DFT results

| Compound | Case | Method | Lowest optical phonon at the zone centre (negative if imaginary) [cm⁻¹] |
|---|---|---|---|
| hexagonal PtSn | +1.5% biaxial strain parallel to (0001) | HISS | 72.01 |